Simulation summary

Cu₂Hf in P6/mmm; r2SCAN; rigidity modulus: 55 GPa; Young's modulus: 146 GPa
BiGa2S4 in P4/nnc; derived from AMSET without the carriers' screening of phonons (r2SCAN's bands fitted to HSE06's, with spin-orbit coupling), and from the phonons' Boltzmann equation (r2SCAN); peak n-type ZT at 600 K with the lattice thermal conductivity scaled from 300 K: 0.029